Computed values

Calculations on rock-salt HfC (Fm3̄m) with DFT-PBEsol yield a ρ of 12.96 g/cm³, an average distance from each atom to its closest neighbor of 2.303 Å, a lattice constant a of 4.605 Å and an average Hf-site bond length (6 nearest neighbors) of 2.303 Å. When HfC (Fm-3m) is measured, the density is 12.67 g/cm³ (fcc) and a = 4.641 Å.

With PW91, we obtain for LaIn2 (P63/mmc) an average DOS within approximately ±0.2 eV of the Fermi level of 0.679 states/eV per atom.